Simulation summary

Crystal & Symmetry & Case & Method & Net spin moment of the cell [μB] & Largest spin moment on one atom [μB] \\
\hline
KFeSe2 & C2/c & Ni substituting for Fe, 1 in 8 & r2SCAN+rVV10 & 2 & 3.330 \\